HSE06+BSE run on magnesium aluminate spinel in Fd-3m, #227 finished: optical reflectance for 589 nm light = 7.813 %, real part of the complex refractive index at 589 nm = 1.776 [experiment: refractive index 1.72 (mean index)]
r2SCAN meta-GGA run on trigonal Ti2Si2WC5 in P3m1, #156 finished: optical reflectance for 589 nm light = 34.89 %, real part of the complex refractive index at 589 nm = 3.416, extinction coefficient at 589 nm = 1.219, real part of the complex refractive index at 193 nm = 2.053, extinction coefficient at 193 nm = 1.600
r2SCAN+D3(BJ) run on tetragonal phosphorus (P) in P42/mnm, #136 finished: optical reflectance for 589 nm light = 65.06 %, real part of the complex refractive index at 589 nm = 4.274, extinction coefficient at 589 nm = 4.594, extinction coefficient at 193 nm = 2.331 [experiment: P (I-43m): refractive index 2.1442 (at 589 nm, isotropic form)]
HLE17 run on orthorhombic GaAlNBi in Pmn21, #31 finished: optical reflectance for 589 nm light = 44.60 %, real part of the complex refractive index at 589 nm = 1.868, extinction coefficient at 589 nm = 2.294, real part of the complex refractive index at 193 nm = 1.254, extinction coefficient at 193 nm = 1.725
r2SCAN meta-GGA run on cubic VMo3 in Fm-3m, #225 finished: optical reflectance for 589 nm light = 59.51 %, real part of the complex refractive index at 193 nm = 0.787
DFT (PBEsol) run on cubic Y4Si3 in I-43d, #220, 1.5 GPa finished: optical reflectance for 589 nm light = 47.71 %, real part of the complex refractive index at 589 nm = 2.547, extinction coefficient at 589 nm = 2.627, real part of the complex refractive index at 193 nm = 1.601, extinction coefficient at 193 nm = 2.314
r2SCAN+rVV10 run on γ-GeTe in Pnma, at 4 GPa (remark: doubtful: the k-mesh, or the interpolation on it, may be too coarse) finished: optical reflectance for 589 nm light = 77.19 %, real part of the complex refractive index at 589 nm = 3.465, extinction coefficient at 589 nm = 6.389 [experiment: GeTe (R3m) at ambient pressure: refractive index 6 (polycrystal, 298 K, zero-frequency limit, electronic part only)]
DFT (PBEsol) run on Sn2SeS3 in Pmc21 finished: optical reflectance for 589 nm light = 45.55 %, real part of the complex refractive index at 589 nm = 3.878, extinction coefficient at 589 nm = 2.167, real part of the complex refractive index at 193 nm = 1.309, extinction coefficient at 193 nm = 2.072
DFT (PBEsol) run on SrO4 in C2/c, +1.2% shear strain between [100] and [010] finished: optical reflectance for 589 nm light = 81.14 %, real part of the complex refractive index at 589 nm = 0.061, extinction coefficient at 589 nm = 0.408, real part of the complex refractive index at 193 nm = 1.692, extinction coefficient at 193 nm = 0.361
DFT (PBEsol) run on rhombohedral Y6FeO12 in R-3, #148 finished: optical reflectance for 589 nm light = 18.93 %, real part of the complex refractive index at 589 nm = 2.183, extinction coefficient at 589 nm = 0.799, real part of the complex refractive index at 193 nm = 2.289, extinction coefficient at 193 nm = 0.651
N12 run on PtTl2F6 in P-3m1 finished: optical reflectance for 589 nm light = 14.98 %, real part of the complex refractive index at 589 nm = 2.263, extinction coefficient at 589 nm = 0.004, real part of the complex refractive index at 193 nm = 2.504, extinction coefficient at 193 nm = 1.786
r2SCAN meta-GGA run on trigonal HfTi3Bi2P2 in P3m1, #156 finished: optical reflectance for 589 nm light = 46.41 %, real part of the complex refractive index at 589 nm = 3.359, extinction coefficient at 589 nm = 2.464, real part of the complex refractive index at 193 nm = 1.558, extinction coefficient at 193 nm = 2.225